Calculated properties

Within SevenNet-0 (machine-learned potential), BaSrPb2O6 [P4/mmm] is found to have an elastic stiffness c44 of 18.79 GPa, a Poisson's ratio (Voigt–Reuss–Hill average) of 0.317, a longitudinal sound velocity v$_{l}$ (polycrystalline) of 4.553 km s⁻¹, a polycrystalline transverse sound velocity of 2.357 km s⁻¹ and a Debye temperature derived from elastic moduli of 310.7 K. Re$_{2}$SeTe$_{7}$W$_{2}$ [Pm, no. 6] was studied in LDA (remark: doubtful: it includes the strain energy of another functional's geometry), where its formation energy per atom equals -0.09 eV atom⁻¹. Within r2SCAN, MnO$_{3}$Si [R3c, no. 161] (at 2.5 GPa) is found to have a magnetic moment per atom of 1.00 Bohr magnetons per atom. Within PBE, Er$_{3}$Mn$_{4}$Si$_{4}$ [Immm, no. 71] is found to have a formation energy per atom of -0.52 eV atom⁻¹. Within HSE06, C$_{3}$Si [P3m1, no. 156] is found to have a computed band-gap energy of 2.17 eV. Within PBE+D3(BJ), Se$_{6}$Sn$_{2}$V [P-3m1, no. 164] is found to have a volume of 23.4 A^3/atom. SnSi3Ge4 [Amm2] (-2.4% biaxial strain in the (010) plane) was studied in PBE, where its strain energy equals 12.86 meV per atom and its ⟨σ$_{∥}$⟩ (tension positive) equals -3.624 GPa. CdNaO$_{2}$ [P4/mmm, no. 123] was studied in r2SCAN, where its density of states within about 0.2 eV of the Fermi energy equals 0.947 states/eV per atom and its average v$_{F}$ equals 1.989 10⁵ m/s. Within PBE, CdTe$_{3}$Zn$_{2}$ [C222$_{1}$, no. 20] (+1.5% biaxial strain in the (100) plane) is found to have a directionally averaged hole effective mass (harmonic mean) of 0.159 m_0, a strain energy of 2.063 meV per atom and a ⟨σ$_{∥}$⟩ (tension positive) of 0.742 GPa. Within PBEsol, a nanosheet of MoSe$_{2}$ is found to have a directionally averaged hole effective mass (harmonic mean) of 0.620 m_0. GeNbO$_{8}$Zr$_{2}$ [Pmm2, no. 25] was studied in PBEsol, where its ρ equals 6.106 g cm⁻³, its avg. NN distance r$_{NN}$ equals 2.003 angstrom, its unit cell dimension a equals 3.506 angstrom, its b lattice parameter equals 3.546 angstrom, its unit-cell parameter c equals 10.41 angstrom and its average Nb-site bond length (4 nearest neighbors) equals 1.981 angstrom. Within PET-OMat-S (machine-learned potential), Cd$_{2}$MgTe$_{3}$ [P3m1, no. 156] (remark: without LO-TO splitting) is found to have a highest optical phonon frequency at Γ of 249 cm⁻¹.